DFT-r2SCAN run on Ca₂Pd₂In (space group C2/c) finished: volume per atom = 22.9 A^3/atom
DFT-r2SCAN run on CePaTi₂O₈ (space group I4̄) finished: magnetic moment per atom = 0.08 μB/atom
r²SCAN+rVV10 run on C₁₅H₉NO₃ (space group P2₁) finished: mean Bader basin volume V_Bader of C = 11.0 Å3, mean Bader basin volume V_Bader of H = 6.4 Å3, mean Bader basin volume V_Bader of O = 16.6 Å3, mean Bader basin volume V_Bader of N = 6.6 Å3
r²SCAN+rVV10 run on SiI₃ (space group R3̄) finished: bulk modulus = 9 GPa
DFT-r2SCAN run on ScPd4Ga3 (space group R-3m) finished: CIELAB lightness L* = 75, a* coordinate in CIELAB color space = -1, b* (CIELAB color) = 4, C* (CIELAB color) = 4
DFT-r2SCAN run on NaBi₂ScO₆ (space group R3) finished: effective mass of conduction electrons within the a–b plane = 0.60 m0, me*[001] = 0.46 m0
r²SCAN + SOC run on Pb₃Bi₂O₈ (space group C2/m) finished: spin splitting ΔEVB = 0.00 meV, valence-band linear Rashba/Dresselhaus spin-splitting coefficient = 0.00 eV Å, magnitude of the conduction-band spin splitting = 0.00 meV, linear spin-splitting coefficient of the conduction band = 0.00 eV Å
DFT-r2SCAN run on Zr2VAu (space group P4/mmm) finished: volume per atom = 19.4 A^3/atom